Simulation summary

r2SCAN predicts that Cs₃Ba₂CeO₆ [C2/m] has an enthalpy of formation of -2.34 eV/atom.

r2SCAN+U predicts that Ce₄CIBr₄ [C2/m] has an enthalpy of formation of -1.65 eV/atom.

r2SCAN predicts that Ti₃Mn₂Au [P4/mmm] has an enthalpy of formation of -0.24 eV/atom.

r2SCAN+rVV10 gives C₁₄H₁₀N₄O₆S [P1̄] an enthalpy of formation of -0.02 eV/atom.

r2SCAN gives PdGa₃ [Pnma] an enthalpy of formation of -0.29 eV/atom.

r2SCAN gives Ta8Nb3 [C2/m] an enthalpy of formation of 0.00 eV/atom.

r2SCAN+rVV10 predicts that K₄LaAc₃Te₈ [R3̄m] has an enthalpy of formation of -1.75 eV/atom.

r2SCAN gives FrCaAlF₆ [Imma] an enthalpy of formation of -3.84 eV/atom.